First-principles data

C40 HfSn$_2$, ε$_{biax}$ = -1.2% in the (0001) plane / PET-OMat-S (machine-learned potential) / strain energy: 3.330 meV/atom / direction-averaged in-plane stress σ$_{ip}$ (positive for tension): -2.019 GPa
GeS2 (space group Pa-3) / PBE+D3(BJ) / B$_0$: 84 GPa; vs expt.: GeS2 (amorphous): bulk modulus = 13.5 GPa